First-principles data

crystal & system & theory & remark & barrier to permeation (highest point of the easiest path through the glass, relative to the free gas) [eV] & barrier to diffusion (highest point of the easiest path through the glass, relative to the lowest site) [eV] \\
\hline
normal-density amorphous SiO2 generated by bond switching & one H2O molecule, at one cell's bottleneck, in a ring of 7 Si and 7 O atoms, centred 2.33 Å from the nearest atom of the undisturbed glass, closest contact H to O 1.80 Å & r2SCAN on r2SCAN+rVV10 geometries & not checked against measurements; the glass is a bond-switching model & 0.47 & 0.87 \\